DFT results

Crystal & Symmetry & System & Functional & Result \\
\hline
orthorhombic SrGdAgSe$_2$S & Cmcm & 155Gd Mössbauer effect & r2SCAN+rVV10 & isomer shift against a source in SmPd3 (Gd) 0.56 mm/s; quadrupole coupling (Gd) 1.96 mm/s; field gradient Vzz (Gd) 4.46 ×10²¹ V/m²; field gradient's asymmetry (Gd) 0.31 \\
monoclinic Gd$_2$Zr$_2$O$_7$ & C2/m & 155Gd Mössbauer effect & DFT (r2SCAN) & isomer shift against a source in SmPd3 (Gd) 0.52 mm/s; quadrupole coupling (Gd) -6.46 mm/s; field gradient Vzz (Gd) -14.7 ×10²¹ V/m²; field gradient's asymmetry (Gd) 0.34 \\
hexagonal GdMgGa & P-62m & 155Gd Mössbauer effect & DFT (r2SCAN) & isomer shift against a source in SmPd3 (Gd) 0.40 mm/s; quadrupole coupling (Gd) 5.65 mm/s; field gradient Vzz (Gd) 12.8 ×10²¹ V/m² \\
hexagonal Gd$_3$RhAl$_3$Ge$_2$ & P-62m & 155Gd Mössbauer effect & DFT (r2SCAN) & isomer shift against a source in SmPd3 (Gd) 0.41 mm/s; quadrupole coupling (Gd) 1.89 mm/s; field gradient Vzz (Gd) 4.30 ×10²¹ V/m²; field gradient's asymmetry (Gd) 0.09 \\
GdHoO2Se & P3m1 & 155Gd Mössbauer spectrum & DFT (r2SCAN) & isomer shift against a source in SmPd3 (Gd) 0.51 mm/s; quadrupole coupling (Gd) -0.25 mm/s; field gradient Vzz (Gd) -0.58 ×10²¹ V/m²; field gradient's asymmetry (Gd) 0.02 \\
hexagonal GdPuH$_2$I$_4$ & P-6m2 & 155Gd Mössbauer effect & r2SCAN+rVV10 & isomer shift against a source in SmPd3 (Gd) 0.64 mm/s; quadrupole coupling (Gd) 2.67 mm/s; field gradient Vzz (Gd) 6.08 ×10²¹ V/m²; field gradient's asymmetry (Gd) 0.04 \\
orthorhombic SrGdCuTeSe$_2$ & Cmcm & 155Gd Mössbauer effect & r2SCAN+rVV10 & isomer shift against a source in SmPd3 (Gd) 0.56 mm/s; quadrupole coupling (Gd) 1.54 mm/s; field gradient Vzz (Gd) 3.51 ×10²¹ V/m²; field gradient's asymmetry (Gd) 0.86 \\
orthorhombic Ba$_4$GdSbO$_8$ & Cmmm & 155Gd Mössbauer effect & DFT (r2SCAN) & isomer shift against a source in SmPd3 (Gd) 0.44 mm/s; quadrupole coupling (Gd) -5.33 mm/s; field gradient Vzz (Gd) -12.1 ×10²¹ V/m²; field gradient's asymmetry (Gd) 0.33 \\